Compound & Symmetry & Functional & Remark & Formation energy per atom [eV/atom] \\
\hline
AuSb & #194 & HSE & doubtful: it includes the strain energy of another functional's geometry & 0.01 \\
Sr2TiPbO6 & Fm-3m & GGA-PBEsol & - & -2.45 \\
Ti₂VAu & #123 & r²SCAN & - & -0.27 \\
BaLa₂SnO₆ & #146 & SCAN+rVV10 & - & -3.06 \\
CsRbTe & #129 & GGA-PBEsol & - & -1.01 \\
PtAu3 & Pmm2 & HSE & - & 0.03 \\
ScBr₂Cl & #12 & r2SCAN+D3(BJ) & - & -2.28 \\
TaNbSi₃C₅ & #156 & r2SCAN+SOC & - & -0.05 \\
In2SeBrCl3 & Fmm2 & MACE-MPA-0 (machine-learned potential) & - & -0.67 \\
PtPdAgMg & #47 & GGA-PBEsol & - & -0.44 \\
MgB₂GeO₆ & #148 & HSE & doubtful: it includes the strain energy of another functional's geometry & -2.41 \\
MgZrPdAg & #216 & HSE & doubtful: it includes the strain energy of another functional's geometry & -0.44 \\
LiGaF₄ & #65 & PET-MAD-S 1.6 (machine-learned potential) & - & -3.02 \\
RuPdSi₂ & #225 & GGA-PBEsol & - & -0.35 \\
Rb₃KNa₄S₄ & #107 & GGA-PBEsol & - & -1.09 \\
ScGaAl₂N₄ & #25 & GGA-PBEsol & - & -1.26 \\
AgPb₂Br₅ & #15 & GGA-PBEsol & - & -0.88 \\
Rb₂SiCl₆ & #225 & WC & - & -1.76 \\
HfZr₂S₂Se₂Te₂ & #8 & rVV10 & - & -1.26 \\
Hf2ZnGa3 & R-3m & rev-vdW-DF2 & - & -0.37 \\
La₂LiCuSi₂ & #187 & r2SCAN+D4 & - & -0.62 \\
ZnScInSSe3 & P1 & HSE & - & -1.08 \\
ordered ZrSi₁.₇₅Ge₀.₂₅ & #8 & r²SCAN & - & -0.65 \\
Ba₄H₄AtCl₃ & #107 & r²SCAN & - & -1.71 \\